First-principles data

Y2PdS [Cmcm] / r²SCAN / imaginary part of the interband dielectric function at 3 eV: 7.7 / imaginary part of the interband dielectric function at 5 eV: 5.9
Ca2GeSi [P21/m] / r²SCAN / imaginary part of the interband dielectric function at 0.5 eV: 5.4 / imaginary part of the interband dielectric function at 0.75 eV: 7.4 / imaginary part of the interband dielectric function at 1 eV: 9.9 / imaginary part of the interband dielectric function at 1.25 eV: 5.7 / imaginary part of the interband dielectric function at 1.5 eV: 4.3 / imaginary part of the interband dielectric function at 2 eV: 6.8
Fe3Zn [Cmmm] / r²SCAN / imaginary part of the interband dielectric function at 0.5 eV: 65 / imaginary part of the interband dielectric function at 0.75 eV: 54 / imaginary part of the interband dielectric function at 1 eV: 63 / imaginary part of the interband dielectric function at 1.25 eV: 36 / imaginary part of the interband dielectric function at 1.5 eV: 29 / imaginary part of the interband dielectric function at 2 eV: 23
Y3ScGa12 [P4/mmm] / r²SCAN / imaginary part of the interband dielectric function at 3 eV: 13 / imaginary part of the interband dielectric function at 5 eV: 7.1
Mg4CuIn3 [P4/mmm] / r²SCAN / imaginary part of the interband dielectric function at 0.5 eV: 85 / imaginary part of the interband dielectric function at 0.75 eV: 29 / imaginary part of the interband dielectric function at 1 eV: 45 / imaginary part of the interband dielectric function at 1.25 eV: 50 / imaginary part of the interband dielectric function at 1.5 eV: 23 / imaginary part of the interband dielectric function at 2 eV: 15
Na3B20 [Cmmm] / r²SCAN / imaginary part of the interband dielectric function at 0.5 eV: 2.1 / imaginary part of the interband dielectric function at 0.75 eV: 9.5 / imaginary part of the interband dielectric function at 1 eV: 4.5 / imaginary part of the interband dielectric function at 1.25 eV: 1.7 / imaginary part of the interband dielectric function at 1.5 eV: 0.95 / imaginary part of the interband dielectric function at 2 eV: 0.46
Sc2GaSi [Amm2] / r²SCAN / imaginary part of the interband dielectric function at 3 eV: 12 / imaginary part of the interband dielectric function at 5 eV: 11
PdPtSi [Pnma] / r²SCAN / imaginary part of the interband dielectric function at 3 eV: 14 / imaginary part of the interband dielectric function at 5 eV: 7.8
CaYPt [C2/m] / r²SCAN / imaginary part of the interband dielectric function at 0.5 eV: 42 / imaginary part of the interband dielectric function at 0.75 eV: 44 / imaginary part of the interband dielectric function at 1 eV: 27 / imaginary part of the interband dielectric function at 1.25 eV: 21 / imaginary part of the interband dielectric function at 1.5 eV: 18 / imaginary part of the interband dielectric function at 2 eV: 13
Cu5Zn2Al2 [C2/m] / r²SCAN / imaginary part of the interband dielectric function at 0.5 eV: 43 / imaginary part of the interband dielectric function at 0.75 eV: 38 / imaginary part of the interband dielectric function at 1 eV: 18 / imaginary part of the interband dielectric function at 1.25 eV: 13 / imaginary part of the interband dielectric function at 1.5 eV: 11 / imaginary part of the interband dielectric function at 2 eV: 17
LiAmSe2 [R-3m] / r²SCAN / imaginary part of the interband dielectric function at 0.5 eV: 9.9 / imaginary part of the interband dielectric function at 0.75 eV: 6.4 / imaginary part of the interband dielectric function at 1 eV: 1.8 / imaginary part of the interband dielectric function at 1.25 eV: 0.72 / imaginary part of the interband dielectric function at 1.5 eV: 0.31 / imaginary part of the interband dielectric function at 2 eV: 3.4
La2Pd3Sn2 [C2/m] / r²SCAN / imaginary part of the interband dielectric function at 0.5 eV: 39 / imaginary part of the interband dielectric function at 0.75 eV: 41 / imaginary part of the interband dielectric function at 1 eV: 29 / imaginary part of the interband dielectric function at 1.25 eV: 26 / imaginary part of the interband dielectric function at 1.5 eV: 25 / imaginary part of the interband dielectric function at 2 eV: 18
Sr2CuGeSi2 [Fmmm] / r²SCAN / imaginary part of the interband dielectric function at 3 eV: 12 / imaginary part of the interband dielectric function at 5 eV: 7.2
C14 Mo2Co3Si / r²SCAN / imaginary part of the interband dielectric function at 3 eV: 26 / imaginary part of the interband dielectric function at 5 eV: 9.9
Ba2PdAu7 [P-4m2] / r²SCAN / imaginary part of the interband dielectric function at 0.5 eV: 54 / imaginary part of the interband dielectric function at 0.75 eV: 38 / imaginary part of the interband dielectric function at 1 eV: 43 / imaginary part of the interband dielectric function at 1.25 eV: 24 / imaginary part of the interband dielectric function at 1.5 eV: 15 / imaginary part of the interband dielectric function at 2 eV: 12
Pd2CuAu2 [C2/m] / r²SCAN / imaginary part of the interband dielectric function at 3 eV: 11 / imaginary part of the interband dielectric function at 5 eV: 5.2
CaCu2Al2 [I4/mmm] / r²SCAN / imaginary part of the interband dielectric function at 3 eV: 6.8 / imaginary part of the interband dielectric function at 5 eV: 4.9
Ca5Pt4Ag [P4/mmm] / r²SCAN / imaginary part of the interband dielectric function at 3 eV: 4.4 / imaginary part of the interband dielectric function at 5 eV: 4.0
Pd4Pt4Cu [I4/mmm] / r²SCAN / imaginary part of the interband dielectric function at 3 eV: 12 / imaginary part of the interband dielectric function at 5 eV: 4.6
Ru2HfGa [P4/mmm] / r²SCAN / imaginary part of the interband dielectric function at 0.5 eV: 28 / imaginary part of the interband dielectric function at 0.75 eV: 15 / imaginary part of the interband dielectric function at 1 eV: 4.8 / imaginary part of the interband dielectric function at 1.25 eV: 5.9 / imaginary part of the interband dielectric function at 1.5 eV: 9.4 / imaginary part of the interband dielectric function at 2 eV: 16
La2AuTe [Cmcm] / r²SCAN+rVV10 / imaginary part of the interband dielectric function at 0.5 eV: 64 / imaginary part of the interband dielectric function at 0.75 eV: 39 / imaginary part of the interband dielectric function at 1 eV: 25 / imaginary part of the interband dielectric function at 1.25 eV: 15 / imaginary part of the interband dielectric function at 1.5 eV: 9.7 / imaginary part of the interband dielectric function at 2 eV: 6.6
Nb12PtSn3 [Pmmm] / r²SCAN / imaginary part of the interband dielectric function at 3 eV: 18 / imaginary part of the interband dielectric function at 5 eV: 10
Ni5SbAs [P4/mmm] / r²SCAN / imaginary part of the interband dielectric function at 0.5 eV: 49 / imaginary part of the interband dielectric function at 0.75 eV: 30 / imaginary part of the interband dielectric function at 1 eV: 32 / imaginary part of the interband dielectric function at 1.25 eV: 31 / imaginary part of the interband dielectric function at 1.5 eV: 23 / imaginary part of the interband dielectric function at 2 eV: 17
Sr2Ag6ZnGa [C2/m] / r²SCAN / imaginary part of the interband dielectric function at 0.5 eV: 90 / imaginary part of the interband dielectric function at 0.75 eV: 61 / imaginary part of the interband dielectric function at 1 eV: 32 / imaginary part of the interband dielectric function at 1.25 eV: 23 / imaginary part of the interband dielectric function at 1.5 eV: 18 / imaginary part of the interband dielectric function at 2 eV: 12